Computed values

HSE06@PBE predicts that ZrPtSe<sub>4</sub> in P2/c, monoclinic ((100)-plane biaxial strain: +0.5%) has a theoretical E<sub>g</sub>^dir of 0.826 eV. CHGNet 0.3.0 (machine-learned potential) predicts that mu-Ta<sub>7</sub>Fe<sub>6</sub> ((0001)-plane biaxial strain: +1.6%) has an energy relative to the unstrained structure of 5.403 meV per atom and an average in-plane stress (tensile positive) of 3.846 GPa. PBE gives HfZrO<sub>4</sub> in P-4m2, tetragonal (under an applied pressure of 5 GPa) an average volume per atom of 11 Å^3/atom. AM05 predicts that t-ZrO<sub>2</sub> has a C33 of 333.9 GPa, a C44 of 37.14 GPa, a ν<sub>H</sub> of 0.323, a longitudinal acoustic velocity (polycrystalline average) of 7.080 km/s, a polycrystalline shear wave velocity of 3.624 km/s and a Debye temperature from elastic constants of 540.2 K. Experiment gives it a Poisson's ratio of 0.31 (tetragonal, TZP ceramic). Experiment gives ZrO2 (phase not stated) a longitudinal speed of sound of 7020 m/s (ceramic, sample density 5.70 g/cm3) and a transverse speed of sound of 3660 m/s (ceramic, sample density 5.70 g/cm3).